Si–O bond cleavage in Si(OH)2F-OSi(OH)3 (SiO2 cluster model) by acetic acid in aqueous solution, 3 further explicit waters, etchant at 1 mol/L, associative path by r²SCAN-D4/SMD//B3LYP-D4 (remark: this method missed its lab check) → G_rel of the product complex (25 °C, reference: infinitely separated reactants) 33.8 kJ/mol
aqueous cleavage of the In-O bond of In(OH)2(H2O)-OGa(OH)2(H2O) (a cluster model of an oxide of In, Ga, Zn or Sn, such as IGZO or ITO) by H2O2 (keeping its O-O bond), 3 further explicit waters, etchant at 1 mol/L, a path on which the metal first binds the new group by ωB97M-V/C-PCM//B3LYP-D4 (remark: this method missed its lab check; includes the metal's uptake of water; the metal may hold too few waters; forms with a further bridge, which can be much lower, were left out) → G_rel of the product complex (25 °C, reference: infinitely separated reactants) -20.9 kJ/mol
aqueous Y-O scission with H3PO4 as the etching species (Y(OH)F(H2O)-OY(OH)2(H2O) cluster for Y2O3), 3 further explicit waters, etchant at 1 mol/L, a path on which the metal first binds the new group by r²SCAN-D4/SMD//B3LYP-D4 (remark: this method missed its lab check; includes the metal's uptake of water; the metal may hold too few waters; forms with a further bridge, which can be much lower, were left out) → G_rel of the product complex (25 °C, reference: infinitely separated reactants) -146.4 kJ/mol
aqueous-phase silicon–nitrogen bond hydrolysis assisted by NH3 in silicon nitride modeled as the SiF3-N(SiH3)2 cluster, 3 further explicit waters, etchant at 1 mol/L, associative path by r²SCAN-D4/SMD//B3LYP-D4 (remark: this method missed its lab check) → G_rel of the product complex (25 °C, reference: infinitely separated reactants) -69.3 kJ/mol
aqueous cleavage of the Si-Si bond of SiH2(OH)-SiH2BH3⁻ (a cluster model of boron-doped silicon) by OH⁻, 3 further explicit waters, etchant at 1 mol/L, associative path by r²SCAN-D4/SMD//B3LYP-D4 (remark: this method missed its lab check; continuum solvation is poor at so high a charge) → G_rel of the product complex (25 °C, reference: infinitely separated reactants) -105.5 kJ/mol
aqueous-phase attack of the NH2O⁻ ion that cleaves the Si–N bond of Si(NH2)3-NH2 (a cluster representing silicon nitride), 3 further explicit waters, etchant at 1 mol/L, associative path by ωB97M-V/C-PCM//B3LYP-D4 (remark: this method missed its lab check) → G_rel of the product complex (25 °C, reference: infinitely separated reactants) -9.9 kJ/mol
aqueous Si-O scission with H3PO4 as the etching species (Si(OSiH3)3-OH cluster for SiO2), 3 further explicit waters, etchant at 1 mol/L, associative path by ωB97M-V/SMD//B3LYP-D4 (remark: this method missed its lab check) → G_rel of the product complex (25 °C, reference: infinitely separated reactants) 13.7 kJ/mol
Si–N bond-breaking reaction of Si(NH2)3-NHSiH3 (a cluster representing silicon nitride) with HF and acetic acid in water, 3 further explicit waters, etchant at 1 mol/L, its parts already together, associative path by r²SCAN-D4/SMD//B3LYP-D4 (remark: this method missed its lab check) → G_rel of the product complex (25 °C, reference: infinitely separated reactants) -103.4 kJ/mol